| Formula | Symmetry | System | Method | Remark | Result |
|---|---|---|---|---|---|
| SrLaAuGe | F-43m | - | DFT (r2SCAN) | - | DOS near EF (about ±0.4 eV) 0.271 states/eV per atom |
| famatinite-type Cu3AsSe4 | - | Ag_As, 1 in 4 | DFT (r2SCAN) | - | DOS near EF (about ±0.4 eV) 0.471 states/eV per atom |
| MgAuBiTe3 | P2_1/m | - | MS0 | - | DOS near EF (about ±0.4 eV) 0.244 states/eV per atom |
| VPd5Au2 | I4/mmm | neutral Va_V, 32-atom cell | hybrid DFT (HSE06) | doubtful: a missing or small moment may come from starting with too little spin, or none | DOS near EF (about ±0.4 eV) 0.472 states/eV per atom |
| Pd2Al | Pnma | Mo_Pd (site 2 of 2), 6.25% Mo | DFT (r2SCAN) | - | DOS near EF (about ±0.4 eV) 0.410 states/eV per atom |
| NbMo3S7Se | Pm | neutral Se-on-Mo antisite (next to 6 S), 24-atom cell | HSEsol | - | DOS near EF (about ±0.4 eV) 0.108 states/eV per atom |
| Ba3Fe2SnO9 | P4/mmm | Zn_Fe, 1 in 4 | DFT-PBEsol | - | DOS near EF (about ±0.4 eV) 0.231 states/eV per atom; total spin moment ms of the cell 10.01 μB; maximum spin magnetic moment on a single atom 2.601 μB |
| Sc4Ru3Ga | R-3m | - | LAK | - | DOS near EF (about ±0.4 eV) 0.455 states/eV per atom |
| Co7Ni2Cu | P3m1 | Pd substituting for Ni (site 2 of 2), 25% Pd | hybrid DFT (HSE06) | - | DOS near EF (about ±0.4 eV) 0.352 states/eV per atom; DOS spin polarization near EF -38.62 %; total spin moment ms of the cell 29.88 μB; maximum spin magnetic moment on a single atom 2.143 μB |
| Nb2MnPd | P4/mmm | Co_Pd, 1 in 8 | DFT (r2SCAN) | - | DOS near EF (about ±0.4 eV) 0.733 states/eV per atom |
| Cu3Sn2Bi | P6_3/mmc | In_Sn, 1 in 12 | DFT (LDA) | - | DOS near EF (about ±0.4 eV) 0.383 states/eV per atom |
| Pt2SSe2Te | Pm | neutral v_Se (site 1 of 4), 24-atom cell | HSE06+D3(BJ) | - | DOS near EF (about ±0.4 eV) 0.224 states/eV per atom |
| PdCd | P4/mmm | neutral v_Cd, 32-atom cell | TPSS | - | DOS near EF (about ±0.4 eV) 0.267 states/eV per atom |
| Rh5Pt | P-62m | - | r²SCAN+rVV10 | - | DOS near EF (about ±0.4 eV) 1.695 states/eV per atom |
| La2Au4GaGe3 | P-4m2 | - | r²SCAN+SOC | - | DOS near EF (about ±0.4 eV) 0.345 states/eV per atom |
| NbFeNiGa | I-4m2 | Pt_Fe, 1 in 8 | hybrid DFT (HSE06) | - | DOS near EF (about ±0.4 eV) 0.373 states/eV per atom |
| LaIrSiN | P4/nmm | O_N, 1 in 8 | DFT-PBEsol | - | DOS near EF (about ±0.4 eV) 0.328 states/eV per atom |
| B20 PtAl | P213 | Nb substituting for Pt, 1 in 16 | hybrid DFT (HSE06) | - | DOS near EF (about ±0.4 eV) 0.254 states/eV per atom |
| Ca2Zn3Ge | Pmc2_1 | - | DFT (LDA) | - | DOS near EF (about ±0.4 eV) 0.367 states/eV per atom |
| Ta2NbMo2S10 | P1 | - | r²SCAN+D3(BJ) | - | DOS near EF (about ±0.4 eV) 0.384 states/eV per atom |
| TiRu4Ge3 | Pmmm | - | mBEEF | - | DOS near EF (about ±0.4 eV) 0.183 states/eV per atom |
| Ta4Cr2C3 | P3m1 | - | hybrid DFT (HSE06) | - | DOS near EF (about ±0.4 eV) 0.299 states/eV per atom |
| HfTi3C2N2 | R-3m | O_N, 1 in 8 | DFT (r2SCAN) | - | DOS near EF (about ±0.4 eV) 0.332 states/eV per atom |
| La2AsSe | Pmmn | Sb_As, 1 in 8 | DFT (r2SCAN) | - | DOS near EF (about ±0.4 eV) 0.398 states/eV per atom |